- TiPtS<sub>2</sub>Se<sub>2</sub> (P3m1), -3% [1-100] uniaxial strain, lateral dimensions fixed: r2SCAN+D3(BJ) average nearest-neighbor distance ⟨d<sub>NN</sub>⟩ 2.425 Å, minimum first-shell coordination distance d<sub>min</sub> of Se 2.458 Å, longest Se bond length in the first coordination shell 2.574 Å
- K<sub>2</sub>SnZn<sub>2</sub>Te<sub>4</sub> (C2/m): hybrid DFT (HSE06) average of the 14 shortest interatomic distances from the K site 3.986 Å
- BaCdGa<sub>3</sub> (I-4m2): hybrid DFT (HSE06) mean density of states in a window of roughly ±0.2 eV centred on E<sub>F</sub> 0.276 states/eV per atom
- TiWMoSi<sub>6</sub> (Fmm2): r2SCAN+SOC volume per atom 13.6 A^3/atom
- HfAu<sub>2</sub>Zn (P4/mmm): DFT (r2SCAN) (remark: doubtful) Drude ħω_p (c-axis component) 5.476 eV
- RbNaZn2P2 (P-3m1): SevenNet-0 (machine-learned potential) B<sub>0</sub> 37 GPa
- TiVRuC (P-3m1): DFT (PBEsol) B<sub>0</sub> 247 GPa
- copper trifluoride (C2/m), -2.4% (001) biaxial strain, out-of-plane dimension fixed: rVV10 magnetization M 0.50 μB per atom
- In2GeI4 (C2/m): DFT (PBEsol) average of the 6 shortest interatomic distances from the Ge site 2.980 Å
- CsAgHgSe2 (I-4m2): DFT (PBEsol) (remark: doubtful: it relaxed to a cell whose proportions differ from the given one's by over 8%) theoretical band gap 0.22 eV
- Ba2SiS4 (Ama2), on the lattice of Sr2SiS4: DFT (r2SCAN) (remark: without LO-TO splitting) highest phonon wavenumber at q = 0 (without LO–TO splitting) 544 cm-1
- MgCd2Hg2Te5 (R3m), +1% biaxial strain in the (0001) plane: PET-OMat-S+D3(BJ) (machine-learned potential) strain energy 1.428 meV/atom, average in-plane stress (σ<sub>xx</sub> + σ<sub>yy</sub>)/2 (tensile > 0) 0.670 GPa